orthorhombic CuNaTe [Pnma]; r2SCAN+rVV10; net magnetization: 0.00 μ_B/atom
orthorhombic MnSrAs$_{2}$ [Pnma]; DFT (r2SCAN); net magnetization: 0.00 μ_B/atom
NaAlI2Cl2 [P3121]; DFT (PBE); net magnetization: 0.00 μ_B/atom
orthorhombic V$_{2}$Rb$_{2}$HCl$_{5}$ [Amm2]; r2SCAN+U+rVV10; net magnetization: 0.60 μ_B/atom
orthorhombic VS$_{4}$ [Cccm]; DFT (r2SCAN); net magnetization: 0.00 μ_B/atom
AgTe3 [Im-3m]; HSEsol; net magnetization: 0.00 μ_B/atom
monoclinic SnLa$_{2}$Na$_{2}$Se$_{5}$ [C2/m]; r2SCAN+rVV10; net magnetization: 0.00 μ_B/atom
monoclinic CoAgCsF$_{5}$ [C2/c]; DFT (r2SCAN); net magnetization: 0.00 μ_B/atom
cubic double perovskite TaScPb$_{2}$O$_{6}$; hybrid DFT (HSE06); net magnetization: 0.00 μ_B/atom
orthorhombic Al$_{2}$CaSr$_{5}$O$_{8}$F$_{2}$ [Fmm2]; DFT (r2SCAN); net magnetization: 0.00 μ_B/atom
AgIn2S3Cl [R-3m]; r2SCAN+rVV10; net magnetization: 0.00 μ_B/atom
trigonal CrSeCl [P3m1]; r2SCAN+rVV10; net magnetization: 1.00 μ_B/atom